Simulation summary

| compound | method | shortest Rh-Rh bond length at the adsorbate/surface interface [angstrom] | closest C(ads)–Rh(surf) contact [angstrom] | longest intra-adsorbate C-C bond length [angstrom] | longest Rh–C bond in the adsorbed species [angstrom] |
|---|---|---|---|---|---|
| Rh(CH₂CHCCH₂)/Rh(211) adsorption system | rev-vdW-DF2 | 2.59 | 1.98 | 1.47 | 2.21 |